DFT results

We ran ωB97X-D3(BJ) on gaseous WHF4 (name: tetrafluorohydridotungsten) and found that its largest angle subtended at W by F and H is 109 degrees.